bare Ru(0001), N atom (in C8H20N2Si; bonded to 2 C and Si) of reacted SiH2(NEt2)2 (split into C8H20N2Si (on Ru) and 2 × H (on Ru)), coverage 0.63 per nm²
functional: r2SCAN on r2SCAN+rVV10 geometries
remark: other products may be lower
Bader charge of N (ground state): -1.54 e
Bader charge of N (with the core hole, counting its charge): -1.34 e
adsorbate's gain of Bader electrons with the core hole (which overstates the charge transfer): 0.67

β-Si₃N₄ (space group No. 176), C_N, charge q = +1, host site N (CN 3, d(N–Si) = 1.73 Å)
functional: r²SCAN
Bader charge of N (one atom 1.7 Å from the defect's centre): -1.87 e
Bader charge of Si (mean over 3 atoms 1.9 Å from the defect's centre): 3.01 e
Bader charge of N (mean over 3 atoms 2.7 Å from the defect's centre): -2.31 e
Bader charge of Si (mean over 3 atoms 2.9 Å from the defect's centre): 3.05 e
Bader charge of N (mean over 3 atoms 2.9 Å from the defect's centre): -2.32 e
Bader charge of N (mean over 2 atoms 3.2 Å from the defect's centre): -2.31 e

clean AlN(101̄0), surface N atom (bonded to 3 Al, and to W of the adsorbate; 0.1 Å above the adsorbate-free surface's top heavy atom) beside intact adsorbed WF6, adsorption density 1.08 nm⁻²
functional: r2SCAN on r2SCAN+rVV10 geometries
remark: partly dissociated, with a bond stretched by over 18%; at best metastable, as a reacted form is lower
Bader charge of N (ground state): -1.80 e

low-cristobalite SiO₂ (101) facet terminated by single silanols at 4.9/nm², N atom (in C6H19AlHfN3O2; bonded to 2 C and Hf; one of 3 alike) of the adsorbed product of the step Al-O-H* + Hf(NMe2)4 → Al-O-Hf(NMe2)3* + HNMe2 (earlier: AlMe3 monomer binds at O-H and loses Me as CH4, then H2O replaces the grafted group's Me with OH, releasing CH4 (twice)), adsorption density 0.61 nm⁻²
functional: r2SCAN on r2SCAN+rVV10 geometries
remark: the product may have lower forms
Bader charge of N (ground state): -1.32 e
Bader charge of N (with the core hole, counting its charge): -1.20 e
adsorbate's gain of Bader electrons with the core hole (which overstates the charge transfer): 0.07
range of the initial-state N 1s shifts over the like atoms (highest less lowest): 0.35 eV